Computed values

At the r²SCAN level, B4 Mn3 W1 (space group No. 6) shows a largest atom-resolved magnetic moment of 2.54 μB, a magnetization of 1.15 T, an absolute value of the spin polarization at EF of 9 % and a ferromagnetic stabilization energy relative to the lowest competing magnetic order of 75 meV per magnetic atom.

At the r²SCAN level, Eu4MgC3P2 (space group C2) (remark: the magnetic order is undecided) shows a largest atom-resolved magnetic moment of 6.72 μB, a magnetization of 1.60 T, an absolute value of the spin polarization at EF of 100 % and a ferromagnetic stabilization energy relative to the lowest competing magnetic order of 2 meV per magnetic atom.

According to r2SCAN+U, Ni5 O8 V2 (space group No. 71) has a largest atom-resolved magnetic moment of 1.72 μB, a magnetization of 0.48 T and a ferromagnetic stabilization energy relative to the lowest competing magnetic order of -64 meV per magnetic atom.

At the r²SCAN level, CuTiS2 (space group R3m) (remark: the magnetic order is undecided) shows a largest atom-resolved magnetic moment of 0.16 μB, a magnetization of 0.04 T, an absolute value of the spin polarization at EF of 20 % and a ferromagnetic stabilization energy relative to the lowest competing magnetic order of 1 meV per magnetic atom.

According to r2SCAN+U, Ba2VF6 (space group P21/c) (remark: the magnetic order is undecided) has a largest atom-resolved magnetic moment of 2.22 μB, a magnetization of 0.23 T and a ferromagnetic stabilization energy relative to the lowest competing magnetic order of 0.0 meV per magnetic atom.

At the r²SCAN level, Al1 Cu8 Fe3 Ni4 S16 (space group No. 81) (remark: the magnetic order is undecided) shows a largest atom-resolved magnetic moment of 3.33 μB and a ferromagnetic stabilization energy relative to the lowest competing magnetic order of -3 meV per magnetic atom.

At the r2SCAN+U level, TiVO4 (space group P-421m) shows a largest atom-resolved magnetic moment of 0.82 μB, a magnetization of 0.00 T and a ferromagnetic stabilization energy relative to the lowest competing magnetic order of -1 meV per magnetic atom.

At the r²SCAN level, FeWN2 (space group P-6m2) shows a largest atom-resolved magnetic moment of 3.44 μB, a magnetization of 1.17 T and an absolute value of the spin polarization at EF of 11 %.

At the r²SCAN level, Ce3 N11 Si6 (space group No. 100) shows a largest atom-resolved magnetic moment of 0.95 μB, a magnetization of 0.14 T and a ferromagnetic stabilization energy relative to the lowest competing magnetic order of 1 meV per magnetic atom.

According to r2SCANh, O40 Os1 Sn4 Ti15 (space group No. 2) (remark: the magnetic order is undecided) has a largest atom-resolved magnetic moment of 0.98 μB and a magnetization of 0.04 T.

According to r²SCAN, Co2 Ge3 Ni1 (space group No. 19) (remark: the magnetic order is undecided) has a largest atom-resolved magnetic moment of 0.39 μB, a magnetization of 0.00 T, an absolute value of the spin polarization at EF of 0.00 % and a ferromagnetic stabilization energy relative to the lowest competing magnetic order of -2 meV per magnetic atom.

At the HSEsol level, Ag7 Bi8 Cl48 Cs16 Rh1 (space group No. 225) (remark: the magnetic order is undecided) shows a largest atom-resolved magnetic moment of 1.53 μB and a magnetization of 0.01 T.